Q: What does transition-state theory on PBEsol give for an isolated Ru adatom on W(211) (remark: the same calculation in r2SCAN+rVV10 missed its lab check on barriers)?
A: The per-path rate constant for hopping in the direction with the second-lowest barrier at 25 °C is 8.4e-23 s⁻¹, the per-path rate constant for hopping in the direction with the second-lowest barrier at 100 °C is 6.5e-16 s⁻¹, the per-path rate constant for hopping in the direction with the second-lowest barrier at 250 °C is 4.7e-08 s⁻¹ and the per-path rate constant for hopping in the direction with the second-lowest barrier at 400 °C is 0.0011 s⁻¹.

Task: estimate the transition-state theory on RPBE with PBEsol's prefactor result for an isolated Ru adatom on Rh(110) (remark: the same calculation in r2SCAN+rVV10 missed its lab check on barriers; functionals disagree on its spin).
Answer: per-path rate constant for hopping in the direction with the second-lowest barrier at 25 °C 2.2e-12 s⁻¹, per-path rate constant for hopping in the direction with the second-lowest barrier at 100 °C 1.3e-07 s⁻¹, per-path rate constant for hopping in the direction with the second-lowest barrier at 250 °C 0.038 s⁻¹ and per-path rate constant for hopping in the direction with the second-lowest barrier at 400 °C 41 s⁻¹

Q: What does transition-state theory on PBEsol with r2SCAN+rVV10's prefactor give for an isolated Ag adatom on the bare GaN(10-10) surface (remark: the same calculation in r2SCAN+rVV10 missed its lab check on barriers; the prefactor is assumed, and may be tenfold off)?
A: The per-path rate constant for hopping in the direction with the second-lowest barrier at 25 °C is 92 s⁻¹, the per-path rate constant for hopping in the direction with the second-lowest barrier at 100 °C is 11000 s⁻¹, the per-path rate constant for hopping in the direction with the second-lowest barrier at 250 °C is 2.7e+06 s⁻¹ and the per-path rate constant for hopping in the direction with the second-lowest barrier at 400 °C is 5.7e+07 s⁻¹.

Task: estimate the transition-state theory on PBEsol result for a single Cu adatom on bare α-quartz SiO2(0001), closed by siloxane bridges (remark: the same calculation in r2SCAN+rVV10 missed its lab check on barriers; the search for paths was incomplete; the prefactor is assumed, and may be tenfold off; only a scale, as the barrier is under 3 kT).
Answer: per-path rate constant for hopping in the direction with the second-lowest barrier at 25 °C 5.8e+11 s⁻¹, per-path rate constant for hopping in the direction with the second-lowest barrier at 100 °C 1.2e+12 s⁻¹, per-path rate constant for hopping in the direction with the second-lowest barrier at 250 °C 2.8e+12 s⁻¹ and per-path rate constant for hopping in the direction with the second-lowest barrier at 400 °C 4.9e+12 s⁻¹

Task: estimate the transition-state theory on RPBE with r2SCAN+rVV10's prefactor result for an isolated Ru adatom on Cu(110) (remark: the same calculation in r2SCAN+rVV10 missed its lab check on barriers; the adatom is metastable, as it's lower once it enters or rearranges the surface).
Answer: per-path rate constant for hopping in the direction with the second-lowest barrier at 25 °C 1.1e-17 s⁻¹, per-path rate constant for hopping in the direction with the second-lowest barrier at 100 °C 9.8e-12 s⁻¹, per-path rate constant for hopping in the direction with the second-lowest barrier at 250 °C 6e-05 s⁻¹ and per-path rate constant for hopping in the direction with the second-lowest barrier at 400 °C 0.34 s⁻¹

Q: What does transition-state theory on rev-vdW-DF2 with r2SCAN+rVV10's prefactor give for an isolated Si adatom on the bare AlN(10-10) surface (remark: the same calculation in r2SCAN+rVV10 missed its lab check on barriers)?
A: The per-path rate constant for hopping in the direction with the second-lowest barrier at 25 °C is 2.5e-20 s⁻¹, the per-path rate constant for hopping in the direction with the second-lowest barrier at 100 °C is 9.5e-14 s⁻¹, the per-path rate constant for hopping in the direction with the second-lowest barrier at 250 °C is 3e-06 s⁻¹ and the per-path rate constant for hopping in the direction with the second-lowest barrier at 400 °C is 0.043 s⁻¹.

Task: estimate the transition-state theory on r2SCAN+rVV10 result for an isolated Ag adatom on the clean (010) surface of NiSi (space group Pnma, shortest axis b) (remark: this method missed its lab check on barriers; the thin slab distorts; the surface is metastable, as it has a lower form).
Answer: per-path rate constant for hopping in the direction with the second-lowest barrier at 25 °C 0.38 s⁻¹, per-path rate constant for hopping in the direction with the second-lowest barrier at 100 °C 140 s⁻¹, per-path rate constant for hopping in the direction with the second-lowest barrier at 250 °C 120000 s⁻¹ and per-path rate constant for hopping in the direction with the second-lowest barrier at 400 °C 5.1e+06 s⁻¹

Q: What does transition-state theory on RPBE with rev-vdW-DF2's prefactor give for an adsorbed Au monomer on the clean (001) surface of beta-Mo2N (remark: the same calculation in r2SCAN+rVV10 missed its lab check on barriers)?
A: The per-path rate constant for hopping in the direction with the second-lowest barrier at 25 °C is 1.7 s⁻¹, the per-path rate constant for hopping in the direction with the second-lowest barrier at 100 °C is 490 s⁻¹, the per-path rate constant for hopping in the direction with the second-lowest barrier at 250 °C is 310000 s⁻¹ and the per-path rate constant for hopping in the direction with the second-lowest barrier at 400 °C is 1.1e+07 s⁻¹.